First-principles data

A Ga atom (bonded to 4 O; 3.93 Å from the defect) at interstitial H (charge -1; as H on metal; nearest metals Zn at 1.7 Å, In at 2.0 Å, In at 2.6 Å, Zn at 3.0 Å and Ga at 3.1 Å) in amorphous multicomponent oxide with In, Ga and Zn cations in a mole ratio of 1:2:1 was studied in HSE06 on r2SCAN geometries (remark: such values missed their lab check; a learned potential made the glass; usually not the lowest form at this charge), where its ⁷¹Ga quadrupole coupling constant (C_Q) equals 21.2 MHz.
Within r2SCAN molecular dynamics, the C primary knock-on atom (PKA) in SiC (P6_3mc) (one simulation of a 22.6 eV primary knock-on atom with 4 bonds to Si on one of the crystallographically distinct 4H sites, supercell of 192 atoms at 0 K, launched in the [-0.03 -0.97 1 0.8] direction, 57° from head-on to a bonded atom, along a line missing the silicon atom 4.1 Å ahead by 1.6 Å) is found to have an elapsed time t at peak PE of 39.3 fs, a PKA displacement magnitude Δr at maximum E_pot of 3.83 Å, a minimum C–C pair separation r_min attained in the simulation box of 1.20 Å, a minimum C–Si distance reached in the cell of 1.57 Å and a minimum Si–Si pair separation r_min attained in the simulation box of 2.49 Å.
Within rev-vdW-DF2//PBE0-D3(BJ), the gas-phase reaction WOF2 → WF2 + O (remark: not checked against measurements; spin-orbit coupling is treated only roughly; a ground state's spin is unsure) is found to have a reaction enthalpy at 298 K of 794.7 kJ/mol.
the Σ43 (761)[-111] symmetric tilt grain boundary in diamond-cubic Si was studied in PBEsol (remark: not checked against measurements; may depend on the cell's size), where its separation energy equals 2.67 J/m2.